[DFT (r2SCAN)] germanium vacancy close to the Ge(001)/GeO₂ interface, 2.1 Å deep on the Ge side of interface 1, 4 Ge bonds at the site (remark: one site in one model; one charge is only metastable; includes a wider rearrangement of the stack; its rebonding leaves an atom further out short of a bond; not converged with the cell's size; the same calculation in HSE06 missed its lab check): (-3/-4) charge transition level above the Ge VBM = 0.40 eV